r²SCAN+rVV10 on rev-vdW-DF2 geometries predicts that an ordered monolayer of the carboxylic acid C5H10O2 (R-COOH → RCOO* + ½ H2, R = butyl) on bare RuAl(110) (3.99 molecules per nm², 1 per cell) (remark: this kind of calculation missed its lab check; r2SCAN+rVV10's magnetism here may be an artefact; such changes were mostly too negative) has a coating-induced work function change of -1.11 eV.